Calculated properties

At the r²SCAN level, CoCu6Al7 (P2/m) (-1.5% biaxial strain in the (001) plane) shows a volume of 12 Å³/atom.
At the GGA-PBEsol level, CaIrNi (Imma, #74) shows a calculated band gap of 0.0 eV.
According to DFT-LDA, KAl6 (Pm-3m, #221) has an energy of formation of 0.4 eV/atom.
At the HISS level, NaCl-type GaTe shows a calculated band gap of 0.0 eV. Experiment gives GaTe (layered, C2/m) a band gap of 1.8 eV (0 K).
According to LAK, Pb3Sb2O8 (C2/m, #12) has a calculated smallest direct gap of 2.852 eV.
According to GGA-PBEsol, Sr2CaBi2 (Cmc21, #36) ((001)-plane biaxial strain: +2%) has a volume of 37 Å³/atom.
At the r²SCAN level, Li4Co7O16 (P21, #4) shows a lattice constant a of 7.960 Å, a lattice constant b of 8.038 Å, a lattice constant c of 8.024 Å, a density of 4.504 g/cm³, a mean distance to the nearest neighbour of 1.828 Å and a β of the conventional cell of 90.35 °.
At the r²SCAN level, Au3Ag6Sn2Bi (P3m1, #156) shows a volume of 20 Å³/atom.
According to r²SCAN, MgScS2 (R-3m, #166) has a density of states within about 0.2 eV of the Fermi level of 0.425 states/eV per atom, a mean Fermi velocity of 4.602 10⁵ m/s, a shear modulus (Hill average) of 59.24 GPa, a Young's modulus (Hill average) of 145.8 GPa, an elastic constant C11 of 166.5 GPa and an elastic constant C12 of 48.10 GPa.
According to GGA-PBEsol, BaRa2In3Si3H3 (R3) has an elastic constant C13 of 23.82 GPa, an elastic constant C33 of 52.03 GPa, an elastic constant C44 of 36.56 GPa, a Poisson's ratio (Hill average) of 0.205, a longitudinal speed of sound in a polycrystal of 3.826 km/s and a transverse speed of sound in a polycrystal of 2.329 km/s.
At the r2SCAN+rVV10 level, FeGe2F6 (P-1) shows a calculated band gap of 1.1 eV.
According to r²SCAN, KIrTe2 (R-3m, #166) has an energy of formation of -0.6 eV/atom.
According to r²SCAN, Cs2AuBi (Cmcm, #63) ((100)-plane biaxial strain: +3%) has a hole mass (harmonic mean over directions) of 1.277 m_e, an energy relative to the unstrained cell of 7.056 meV/atom and a mean in-plane stress, positive in tension of 0.833 GPa.
At the r²SCAN level, LiScPdGe (P-43m, #215) shows a volume of 16 Å³/atom.
At the HSE06+D3 level, C4H10N4O2 (P-1, #2) (under an applied pressure of 4 GPa) shows a calculated smallest direct gap of 6.463 eV.
According to r²SCAN, PtCo7 (P-6m2, #187) (remark: doubtful: it includes the strain energy of another functional's geometry) has an energy of formation of 0.0 eV/atom.